First-principles data

crystal  symmetry  functional  result
Li4TlSbO6  C2  r2SCAN meta-GGA  b-axis electron effective mass 0.43 m_e; electron effective mass at 7° from the a axis 0.47 m_e; effective electron mass at 7° to the ab-plane normal 0.57 m_e
hexagonal Y3RhSn3Ge2  P-62m, #189  r2SCAN meta-GGA  ρ 7.11 g cm⁻³
orthorhombic BaDy2CuO5  Pnma, #62  r2SCAN+U  T_MF (4f moments excluded) 27 K; Weiss constant θ without 4f-electron moments -29 K; magnon energy bandwidth 15 meV
orthorhombic Pt5Sn  Cmmm, #65  r2SCAN meta-GGA  elastic modulus c44 63.8 GPa; elastic modulus c55 71.0 GPa; elastic modulus c66 71.3 GPa